Calculated properties

Calculations on PdPt7Ge2 (Cm) with SCAN+rVV10 (remark: doubtful) yield a density of states within about 0.2 eV of the Fermi level of 0.487 states/eV per atom.
Calculations on ThCr2Si2-type LaNi2As2 (-0.75% biaxial strain in the (001) plane) with hybrid DFT (HSE06) yield a calculated band gap of 0.0 eV.
Calculations on SnGeSb2Se5 (R3m) with DFT-LDA yield an energy of formation of -0.3 eV/atom.
With OFR2, we obtain for WIr2Si2 (P-3m1) an energy of formation of -0.2 eV/atom.
Calculations on Sr2Bi2O7 (Imma) (-2.4% uniaxial strain along [001]) with DFT (r2SCAN) yield an energy relative to the unstrained cell of 4.607 meV/atom and a uniaxial stress, positive in tension of -4.083 GPa.
With DFT (r2SCAN), we obtain for Ta3Se (Pm-3n) a volume of 17 Å³/atom.
With BEEF-vdW, we obtain for C40 MoSi2 (+2.4% biaxial strain in the (10-10) plane, other dimensions held) an energy relative to the unstrained cell of 23.75 meV/atom and a mean in-plane stress, positive in tension of 11.34 GPa.
Calculations on CsRbSn2O3 (R-3m) (-0.8% biaxial strain in the (10-10) plane) with DFT-LDA (remark: without LO-TO splitting) yield a top optical phonon of 679 cm-1.
With HSE06+D3(BJ), we obtain for LaBiO2I2 (P4mm) an elastic constant C13 of 22.63 GPa, an elastic constant C33 of 33.83 GPa, an elastic constant C44 of 19.37 GPa and a Poisson's ratio (Hill average) of 0.234.
With DFT-LDA, we obtain for Nb2WRuC4 (P3m1) a volume of 10 Å³/atom.
Calculations on geikielite (MgTiO3) (R-3) (+1% biaxial strain in the (11-20) plane) with DFT (PBEsol) yield a static permittivity of 20. Measurements on unstrained MgTiO3 (R-3) find a static permittivity of 16 (ceramic, at 1 MHz).
With SCAN+rVV10, we obtain for Ba2SiTe4 (P2_1/m) an energy of formation of -1.2 eV/atom.
Calculations on NbRh2 (Cmcm) with SevenNet-0 (machine-learned potential) yield a shear modulus (Hill average) of 41.24 GPa, a Young's modulus (Hill average) of 115.8 GPa, a Poisson's ratio (Hill average) of 0.404, a longitudinal speed of sound in a polycrystal of 4.889 km/s, a transverse speed of sound in a polycrystal of 1.961 km/s and an elastic Debye temperature of 265.7 K.
With PET-OMat-S+D3(BJ) (machine-learned potential), we obtain for MgTiRhIn (F-43m) a longitudinal speed of sound in a polycrystal of 5.041 km/s, a transverse speed of sound in a polycrystal of 2.429 km/s and an elastic Debye temperature of 321.1 K.
Calculations on BaNi2Pb2O7 (I4/mmm) with DFT (PBEsol) (remark: not the ground state) yield an energy of formation of -1.1 eV/atom.
With DFT (PBEsol), we obtain for Li3H3I2ClBr3 (Cm) an energy of formation of -0.9 eV/atom.